1. A15 Mo3Sn, Au_Mo center, substituted fraction x = 1/24: HSE06 ΔE_sub 1.99 eV
2. ScHfP2 (I41/amd), Y substituting for Hf, 1 in 8: r2SCAN ΔE_sub -0.80 eV
3. HgTe (P3221), As substituting for Hg, 1 in 12: r2SCAN+SOC (remark: doubtful: it includes the strain energy of another functional's geometry) ΔE_sub 1.48 eV
4. trigonal Sc3HfC2Sb2 (P3m1), Lu_Sc center (site 2 of 3), substituted fraction x = 1/12: r2SCAN ΔE_sub 0.17 eV
5. hexagonal Ni3Fe (P6_3/mmc), Al_Fe center, substituted fraction x = 1/6: SevenNet-l3i5 (machine-learned potential) ΔE_sub -1.29 eV
6. SnGa2O4 (Ama2), Cl substituting for O (site 1 of 3), 1 in 24: PBEsol ΔE_sub 3.29 eV
7. wolframite-type MgMoO4, Ca_Mg center, substituted fraction x = 1/4: r2SCAN ΔE_sub -0.59 eV
8. rhombohedral ordered In1.5Ga1.5Se4 (R-3m), Cl_Se center (next to 2 Ga and 2 In), substituted fraction x = 1/16: r2SCAN+D3(BJ)-ATM+SOC (remark: doubtful: it includes the strain energy of another functional's geometry) ΔE_sub -0.14 eV
9. monoclinic NbW3CN3 (Cm), Sb_W center (next to 1 C and 5 N), substituted fraction x = 1/9: PBEsol ΔE_sub 4.11 eV
10. tetragonal MgLaRhGe2 (I-4m2), Sr_La center, substituted fraction x = 1/5: OFR2 (remark: doubtful: it includes the strain energy of another functional's geometry) ΔE_sub 1.05 eV
11. tetragonal Ag2ZnAsS4 (I-4), Se_As center, substituted fraction x = 1/4: r2SCAN (remark: doubtful: the cells may differ in a second way, such as a distortion that only some of them made, so their differences needn't come from the stated change) ΔE_sub 1.24 eV
12. monoclinic ordered Ga0.5Al0.5P (C2), In_Ga center (site 3 of 3), substituted fraction x = 1/9: LDA (remark: doubtful: it includes the strain energy of another functional's geometry) ΔE_sub 0.43 eV
13. Hg4ZnSeTe4 (I-4), Ga substituting for Hg, 1 in 12: LDA (remark: doubtful: it includes the strain energy of another functional's geometry) ΔE_sub 0.22 eV
14. cubic Cu (Fm-3m), Mo_Cu center, substituted fraction x = 1/27: OFR2 (remark: doubtful: it includes the strain energy of another functional's geometry) ΔE_sub 2.15 eV
15. Ba2CuO3 (Immm), As substituting for O (next to 2 Cu), 1 in 15: vdW-DF (remark: doubtful: it includes the strain energy of another functional's geometry) ΔE_sub 5.47 eV
16. Pd7Cu4Ga (P-3m1), Pt substituting for Pd (next to 6 Cu and 8 Pd), 1 in 21: PET-OMat-S (machine-learned potential) ΔE_sub 0.05 eV